First-principles data

Crystal & Symmetry & Case & Functional & Remark & Surface energy σ [J/m^2] \\
\hline
AlZn2PdY4 (10-10) & R-3m, rhombohedral & t_film = 5.7 Å & HSE06 & doubtful: it includes the strain energy of another functional's geometry & 1.24 \\